With PBEsol, we obtain for Ba1 O6 Sr1 Zr2 in Fm-3m (remark: doubtful) a hole effective mass m$_h$* harmonically averaged over directions of 1.230 m₀.
Calculations on Ga5 N6 Sc1 in Cm with vdW-DF-C09 yield a hole effective mass m$_h$* harmonically averaged over directions of 1.208 m₀.
With PBEsol, we obtain for Ga1 In3 P4 in Pmm2 (+3% (001) biaxial strain, out-of-plane dimension fixed) a hole effective mass m$_h$* harmonically averaged over directions of 0.089 m₀, a strain energy E$_s$ of 19.27 meV atom⁻¹ and a mean in-plane stress σ$_∥$ (positive = tensile) of 4.079 GPa.
With PBEsol, we obtain for La1 O4 Ta1 in P2/c (-0.5% strain applied along the [001] axis) a hole effective mass m$_h$* harmonically averaged over directions of 1.804 m₀, a strain energy E$_s$ of 0.211 meV atom⁻¹ and a tension-positive uniaxial stress of -0.918 GPa.
With LDA, we obtain for Al1 C1 Na3 Se1 in Ima2 a hole effective mass m$_h$* harmonically averaged over directions of 1.655 m₀.
With mBJ, we obtain for Al2 Ga1 O6 Sc1 in Imm2 (remark: doubtful) a hole effective mass m$_h$* harmonically averaged over directions of 1.701 m₀.
Calculations on rutile MgF$_2$ with PBE yield a hole effective mass m$_h$* harmonically averaged over directions of 3.076 m₀.
Calculations on Au1 Rb1 Se1 in Cmcm (+2.4% (100) biaxial strain, out-of-plane dimension fixed) with r2SCAN yield a hole effective mass m$_h$* harmonically averaged over directions of 0.821 m₀.
Calculations on cristobalite-like BPO$_4$ (-1% strain applied along the [110] axis) with PBE (remark: doubtful) yield a hole effective mass m$_h$* harmonically averaged over directions of 3.844 m₀.
With LDA (VWN), we obtain for Hf3ZrO8 in Amm2 (+1.6% uniaxial strain along [100]) (remark: doubtful) a hole effective mass m$_h$* harmonically averaged over directions of 1.211 m₀.
Calculations on K1 Mg1 Sb1 in P4/nmm ((110) biaxial strain, ε = -3%) with LDA (remark: doubtful) yield a hole effective mass m$_h$* harmonically averaged over directions of 0.510 m₀.
With PBEsol, we obtain for GeSi3C4 in P3m1 a hole effective mass m$_h$* harmonically averaged over directions of 0.598 m₀.
With PBE, we obtain for O4 Si1 Sn1 in I4$_1$md (uniaxial [001] strain of +1%, laterally clamped) a hole effective mass m$_h$* harmonically averaged over directions of 1.461 m₀, a strain energy E$_s$ of 1.639 meV atom⁻¹ and a tension-positive uniaxial stress of 5.260 GPa.
Calculations on AlBN2 in Pmm2 (at 4.5 GPa) with r2SCAN yield a hole effective mass m$_h$* harmonically averaged over directions of 1.214 m₀.
With rev-vdW-DF2, we obtain for BaO in P4/nmm (on the lattice of PbO) (remark: doubtful) a hole effective mass m$_h$* harmonically averaged over directions of 1.593 m₀.
With LDA, we obtain for Cd4 Mg1 O8 Zn3 in Pm a hole effective mass m$_h$* harmonically averaged over directions of 0.266 m₀.